DFT results

Pt_3 on TiN(111) whose next N layer is fully replaced by O, lowest heaped or upright form
functional: r²SCAN+rVV10
remark: an idealized termination
d_min(Pt-Pt) in the cluster: 2.41 angstrom
d_min to surface O: 2.07 angstrom
Bader charge transfer from the cluster to the support (positive when the cluster loses electrons): 0.34 e
net spin magnetisation of the cluster by Hirshfeld partitioning: 0.0 μ_B
E_adh, frozen free-cluster reference (positive = bound): 2.69 eV

oxygen vacancy near the SiO2/Si(110) interface, 3.4 Å into the amorphous SiO2 from interface 2, at a site bonded to 2 Si, Fermi level at the VBM of Si, against O2 molecules
functional: HISS
remark: one site in one model; probably a metastable form; not checked against measurements
E^f (q = +1): 6.41 eV

In-substituted m-phase HfO2 (P21/c) with an In cation fraction of 12.5% and a compensating O-vacancy fraction of 3.12%, stress-free, one quasi-random Hf28In4O62 cell
functional: r²SCAN+rVV10
remark: not checked against measurements
⟨ε∞⟩: 4.48

a vacancy of Si in free-standing monolayer MoSi2N4
functional: DFT-HSE06
remark: such values missed their lab check
ε(0/−) − Ev: 0.34 eV
Ec − ε(0/−): 1.94 eV
defect level ε(0/-1) with respect to the vacuum level: -5.45 eV

F atom loss on electron ionization of gaseous CF3CHFCF3 leaving a rearranged CF3CHCF3⁺ cation and 2 free electrons, parent molecule: 1,1,1,2,3,3,3-heptafluoropropane
functional: B2GP-PLYP-D3(BJ)//ωB97X-D3(BJ)
remark: this method's mean absolute error is over its lab check's limit
thermochemical onset at 0 K: 13.92 eV

Si0.5Ge0.5(100), with OH on each dimer's Si and H on its Ge, on alternate sides of the row, O atom (in C2H4O2; bonded to C, and to Si of the surface) of reacted acetic acid (inserted into a surface Ge-Si bond), coverage 0.82 per nm²
functional: HSE06 ΔSCF on r²SCAN+rVV10 geometries
remark: one random arrangement of the alloy; other products may be lower
O 1s binding energy (referenced to the vacuum level of the adsorbate-free surface, calibrated to one measured line): 536.23 eV

Si(001)-(2×1):H surface with SB steps of the rebonded type, bare only at the reaction site, reaction SiCl2(g) → SiCl2* (addition to dangling bonds; the Si atom bridges the two sites) at two neighbouring rebonded atoms at a step's foot (bare Si and bare Si), 4.73 nm² cell
functional: ωB97M-V//r²SCAN+rVV10
remark: not checked against measurements; one of the step's bonds has already formed
E_ads of the unreacted molecule (negative = bound): -1.66 eV

Cl substituting for Ti at the metastable form of the coincidence interface of C54 TiSi2(001) with N-terminated wurtzite AlN(000-1), one solute atom per 0.79 nm², matched at 4:9 surface cells, rotated by 0.1°, AlN strained by 2.5% and 1.9%, with a the shortest axis and c the longest
functional: DFT-PBEsol
remark: the same calculation in r2SCAN missed its lab check; an idealized interface, with no sites tried inside the AlN; the clean interface may be only metastable; a lower, rearranged form isn't counted; the conductor would break within itself first
Rice-Wang strengthening energy per solute atom (positive = strengthening, negative = embrittling), solute remaining on the TiSi2 surface: -1.96 eV

amorphous Si3N4 with 4.3×10¹⁴ cm⁻² NH2 and 4.3×10¹⁴ cm⁻² NH, full inhibitor layer of (3-aminopropyl)triethoxysilane (bound by APTES → SiC9H22NO3* + H*, opening a bond of the surface), 1.16 nm² cell, 1.7 molecules per nm²
functional: HSE06-D3(BJ)//r²SCAN+rVV10
remark: r2SCAN+rVV10 missed its lab check on layers' densities and losses; one patch of a glass that a learned potential made; sensitive to the site; the slab has a lower form; this layer may not form
mean ΔE_rxn per molecule: -1.77 eV
adsorption reaction energy of the weakest-bound molecule in the layer (negative = exothermic): -2.15 eV

amorphous InGaZnO4 quenched at 3 K/ps, O atom (bonded to 1 In, 1 Ga and 1 Zn; to 1 In and 1 Ga without the defect; 3.05 Å from the defect) at an O vacancy (charge 0; the missing O was bonded to 2 In, 1 Ga and 1 Zn; nearest metals Ga at 1.5 Å, Zn at 1.8 Å, In at 2.0 Å, In at 2.5 Å and Zn at 3.3 Å)
functional: DFT-r2SCAN
remark: such values missed their lab check; a learned potential made the glass
¹⁷O NMR quadrupolar coupling parameter C_Q: 3.57 MHz
asymmetry parameter of the nuclear quadrupole interaction: 0.75

Al2Cu in No. 140, V_Al–Ar complex, Ar next to 11 Al and 4 Cu
functional: r²SCAN+rVV10 on rescaled r²SCAN geometries
remark: not checked against measurements; the small cell strains the interstitial, raising its energy
interstitial Ar–vacancy binding energy without zero-point correction (positive = attractive): 2.66 eV
energy released when the vacancy captures an interstitial Ar atom (positive if exothermic, with r²SCAN zero-point correction): 2.65 eV

SiBr + O⁺ + 2e⁻ channel in the electron ionization of gas-phase SiOBr
functional: ωB97M-V//ωB97X-D3(BJ)
remark: not checked against measurements
thermochemical onset at 0 K: 19.35 eV

amorphous indium gallium oxide with an atomic In:Ga ratio of 2:1, In atom (neighbours O at 2.10, 2.14, 2.17, 2.19, 2.22 and 2.46 Å; nearest metal In at 3.15 Å; 2.83 Å from the defect) at interstitial H (charge +1; as a hydroxyl; nearest metals Ga at 2.5 Å, Ga at 2.6 Å, In at 2.7 Å, In at 2.8 Å and In at 2.9 Å)
functional: LAK ΔSCF on r²SCAN geometries
remark: not checked against measurements; a learned potential made the glass; without the cell's charged background, about 0.2 eV higher per unit of positive charge
ΔEB(In 3d) with respect to the pristine-film In average: 0.35 eV

antipolar orthorhombic (Pbca) ZrO2 with Al on 6.25% of the cation sites and compensating vacancies on 1.56% of the O sites, clamped to the polar phase's (111) plane at -1% biaxial strain, in its own lowest orientation, one quasi-random Zr30Al2O63 cell
functional: DFT-PBEsol
remark: not checked against measurements; the polar phase is strongly distorted
ΔE relative to the polar Pca2_1 film: 1.4 meV per formula unit

clean (0001) facet of Ru, reaction HfCl4 → HfCl3* + Cl* at a full inhibitor layer of iodoethane (bound by EtI → C2H4* + I* + ½ H2; 2.5 per nm²), less one molecule per cell,, 1.57 nm² cell
functional: optB88-vdW//r²SCAN+rVV10
remark: not checked against measurements; from a constrained structure, not a true saddle
energy of the transition state with respect to the separated reactants: -1.85 eV
reaction barrier from the adsorbed state: 0.46 eV
TS energy on the inhibited surface relative to that on the uninhibited surface, each at its best site: 0.40 eV

first transition state in the aqueous oxidation of the Si-Ge bond of Si(OSiH3)3-GeH3 (a cluster model of SiGe under its native oxide) by H2O2, 3 further explicit waters, etchant at 1 mol/L, multistep oxidation; at this point: Si-O forms and 4 H transfers
functional: ωB97M-V/SMD//B3LYP-D4
Si-Ge Wiberg bond order (bond to the leaving group): 0.83
IAO partial charge of the central Si: 1.53 e
IAO charge on the leaving Ge: 0.14 e
Wiberg bond order (WBO) of the forming silicon–oxygen bond: 0.55

Rh(111) with adsorbed H2O
functional: detailed balance with unit sticking on rev-vdW-DF2
remark: this method missed its lab check on binding energies
lg(k_des/s⁻¹) at T = 200 °C: 10.1
lg(k_des/s⁻¹) at T = 300 °C: 10.8
lg(k_des/s⁻¹) at T = 400 °C: 11.3

AlNiZr in No. 189, r2SCAN structure
functional: LAK
(ρ₀λ)_a, constant mean free path: 125 ×10⁻¹⁶ Ω m²
ρλ along the c axis at constant λ: 9.09 ×10⁻¹⁶ Ω m²
product of bulk resistivity and electron mean free path ρ0λ (constant λ, conductivity averaged over directions): 23.8 ×10⁻¹⁶ Ω m²

a-SiO2 with a surface OH coverage of 4.1 per nm², reaction Mo(CO)6 → Mo(CO)5* + CO at a full inhibitor layer of acetic acid (bound by AcOH + OH* → C2H3O2* + H2O; 3.4 per nm²), 1.45 nm² cell
functional: r²SCAN+rVV10
remark: not checked against measurements; one patch of a glass that a learned potential made; the slab has a lower form
energy of the transition state with respect to the separated reactants: 0.75 eV
reaction barrier from the adsorbed state: 1.45 eV
TS energy on the inhibited surface relative to that on the uninhibited surface, each at its best site: 0.38 eV
energy of the adsorbed products relative to the separated reactants: 0.39 eV
ΔE_rxn (separated reactants → separated products): 0.63 eV

the reaction AlBrCl2* → AlBrCl* + Cl* on Al-terminated γ-TiAl(110)
functional: r²SCAN+rVV10//rev-vdW-DF2
remark: this method puts whole depositions too far uphill; the slab's lower magnetic state isn't used
reaction energy with each species adsorbed separately: 0.18 eV

Si5H12 on unpassivated, bare Cu(111), coverage 1.14 per nm², reacted: split into Si5H11 (on Cu) and H (on Cu), 1 Si-H bond opened
functional: rev-vdW-DF2
remark: the same calculation in r2SCAN+rVV10 missed its lab check; other products may be lower
ΔE_ads, reactive, from the gas phase (exothermic < 0): -2.22 eV

crystalline silicon (Fd-3m) with 2.3×10²⁰ cm⁻³ of gallium impurities occupying 0.463% of the lattice sites, periodic array of neutral dopants, at the undoped r2SCAN lattice, no spin-orbit coupling
functional: DFT-r2SCAN
remark: not checked against measurements
depth of EF below the valence-band edge for rigid undoped-host bands with the same hole count: 0.118 eV
DOS(EF) of the pristine host under equivalent rigid-band hole doping: 3e+21 per eV per cm³

single Ru adatom on Co(0001) with Mg in a quarter of its top layer
functional: RPBE
remark: the added element's arrangement is assumed
dTS(ad–Co), shortest, lowest-barrier hop: 2.22 angstrom
adatom height at the transition state of the easiest hop, relative to the clean surface's outermost atom: 1.08 angstrom
Bader charge at the saddle point of the lowest-barrier hop: -0.74 e
magnitude of the adatom's Hirshfeld magnetic moment (spin only) at the easiest hop's transition state: 1.79 μ_B

hydroxylated monoclinic ZrO2 (-111) facet with 4.5 μ-OH groups per nm², surface Zr atom (bonded to 6 O, and to Cl of the adsorbate; 1.6 Å below the adsorbate-free surface's top heavy atom; one of 2 alike) beside the adsorbed product of the step O-H* + SiCl4 → O-SiCl3* + HCl, coverage 0.75 per nm²
functional: PBEsol ΔSCF on r²SCAN+rVV10 geometries
remark: its lab check passed, but had no case like this; its calibration, in a metal, may not carry over; the product may have lower forms; less sure for a transition metal in a compound
Zr 3d5/2 binding energy (referenced to the vacuum level of the adsorbate-free surface, calibrated to one measured line): 185.78 eV

4H-SiC in P63mc, interstitial Ir, net spin 1 μB at charge 0 and 0 μB at charge -1
functional: DFT-r2SCAN
remark: such barriers missed their lab check, and real ones can be far lower
classical electron capture barrier at charge 0 from the configuration coordinate diagram: 0.20 eV
Marcus activation energy for electron capture by the defect in charge state 0: 0.15 eV
nonradiative hole capture barrier in the Marcus approximation, charge state -1 before capture: 0.69 eV

wurtzite GaN in P63mc, Fe on Ga's site next to a vacancy of N, charge +1, spin 5/2, about Cs symmetry, nucleus: N with 1 Fe at 1.94 Å and 3 Ga at 1.95 to 1.96 Å, 1.94 Å from the atom with the most spin
functional: r²SCAN on HSE06 geometries
remark: in a test radical the isotropic part was over 25% off the all-electron value
isotropic ¹⁴N hfcc: 5.99 MHz
axial part b of the ¹⁴N hyperfine interaction (A∥ = a_iso + 2b): 0.87 MHz

gaseous (CF3CO)2O, name: trifluoroacetic anhydride
functional: ωB97M-V//ωB97X-D3(BJ)
remark: not checked against measurements
electron affinity (vertical): 0.45 eV
anion VDE: 2.71 eV

MgBr + Br⁺ + 2e⁻ channel in the electron ionization of gas-phase MgBr2
functional: r²SCAN-D4//ωB97X-D3(BJ)
remark: not checked against measurements
thermochemical onset at 0 K: 15.89 eV

gaseous IrOBr4, name: tetrabromooxoiridium
functional: ωB97X-D3(BJ)
lowest Hirshfeld spin population on a single Br atom: -0.03
maximum Hirshfeld Nα − Nβ on one Br atom: 0.07

two-atom system of uncharged C and P in free space, lowest electronic state found, spin-unrestricted
functional: scalar-relativistic r²SCAN
spin-squared expectation value ⟨S²⟩ at 1.3 Å: 0.77
spin-squared expectation value ⟨S²⟩ at 1.4 Å: 0.78

stack of HfO2 (monoclinic, (010) orientation) between TiN(001) electrodes with its oxygen content raised by 3.7 atoms/nm², Ti atom (bonded to 2 O at 1.88 to 2.03 Å and 5 N at 2.11 to 2.56 Å; bonded to the added O; 0.4 Å outside the electrode's outer plane) at interstitial O (1.7 Å into the monoclinic HfO2(010) from the electrode's outer plane) in a stack
functional: r²SCAN ΔSCF
remark: atoms' shifts narrowly missed their lab check; one small model of the interface; includes a wider rearrangement of the stack
change in the same atom's Ti 2p binding energy on introducing the defect: 0.35 eV

half-cell reaction [Ti(OH)3(H2O)3]⁺ + H⁺ + e⁻ → [Ti(OH)2(H2O)4]⁺ in water
functional: ωB97M-V/SMD//B3LYP-D4 with no outer waters
remark: this method missed its lab check; the method's mean absolute error on like measurements is 0.49 V
standard electrode potential relative to the standard hydrogen electrode (SHE): -0.05 V